| Formula | System | Method | Remark | Result |
|---|---|---|---|---|
| 180° DW on (010) in o-ZrO2 (Pca21) | with the tetragonal pattern reversed and the polar layers shifted by half a cell | r²SCAN+rVV10 | not checked against measurements | wall energy 239.1 mJ/m²; barrier for the whole wall to move one step (with oxygen staying in its cation tetrahedron) 437.0 mJ/m²; field that removes the barrier for the whole wall to move at 0 K (with oxygen staying in its cation tetrahedron) 21 MV/cm; change in polarization across the wall (with oxygen staying in its cation tetrahedron) 107.4 μC/cm²; expansion across the wall 4 pm |
| 180° DW on (010) in o-HfO2 (Pca21) | with the tetragonal pattern reversed and the polar layers in register, which is locally Pbca, strained across the polar axis by -1.5% along a and 0% along b | LDA on r²SCAN+rVV10 geometries | not checked against measurements | wall energy -47.4 mJ/m²; barrier for the whole wall to move one step (with oxygen crossing the cation plane) 255.6 mJ/m² |